Formula  Space group  Case  Method  Remark  Result
C4H3BrN2  P21/c  at 3 GPa  r2SCAN+D3(BJ)  -  directionally averaged hole effective mass (harmonic mean) 1.443 m_e
Pb2ZnO2Cl2  No. 12  -  r2SCAN+rVV10  -  directionally averaged hole effective mass (harmonic mean) 1.067 m_e
AgH2PO4  No. 43  -  DFT-PBEsol  doubtful  directionally averaged hole effective mass (harmonic mean) 3.559 m_e
anticotunnite lithium oxide  -  -0.75% uniaxial strain along [001]  DFT-PBEsol  -  directionally averaged hole effective mass (harmonic mean) 1.503 m_e; strain-induced change in total energy 0.346 meV/atom; applied uniaxial stress (σ > 0 for tension) -0.997 GPa
C5H4Br2OS2  No. 15  at 1 GPa  rVV10  -  directionally averaged hole effective mass (harmonic mean) 0.878 m_e
BeCN2  No. 122  +1.5% biaxial strain in the (001) plane, other dimensions held  DFT-PBEsol  -  directionally averaged hole effective mass (harmonic mean) 1.708 m_e; strain-induced change in total energy 1.874 meV/atom; average in-plane stress (tensile positive) 2.402 GPa
GdOH  No. 166  -  PBEsol+SOC  -  directionally averaged hole effective mass (harmonic mean) 0.794 m_e; highest spin moment of any atom 6.734 μ_B; magnitude of the largest atomic orbital magnetic moment 0.018 μ_B
AgGaP2Se6  No. 163  -  rev-vdW-DF2  doubtful  directionally averaged hole effective mass (harmonic mean) 0.992 m_e
NaAg3HfTe4  No. 215  +1.6% uniaxial strain along [001]  GLLB-SC  -  directionally averaged hole effective mass (harmonic mean) 0.542 m_e
C4H8N3O4As  No. 1  on the lattice of C4H8N3O4P  rVV10  doubtful: two programs disagree under rVV10  directionally averaged hole effective mass (harmonic mean) 4.983 m_e
SnGe3Se3Te  No. 6  +2.4% biaxial strain in the (001) plane  DFT (LDA)  -  directionally averaged hole effective mass (harmonic mean) 0.499 m_e
rock-salt barium oxide  -  +4.5% shear strain between [001] and [110]  WC  doubtful  directionally averaged hole effective mass (harmonic mean) 0.998 m_e
LaInCdTeSe2  No. 6  -  DFT-PBEsol  -  directionally averaged hole effective mass (harmonic mean) 1.384 m_e
CH4N2O  No. 18  -  DFT (LDA)  -  directionally averaged hole effective mass (harmonic mean) 2.824 m_e
t-zirconia  -  -  MS1  doubtful  directionally averaged hole effective mass (harmonic mean) 1.515 m_e
sulvanite Cu3VS4  P-43m  -  revTPSS  -  directionally averaged hole effective mass (harmonic mean) 0.736 m_e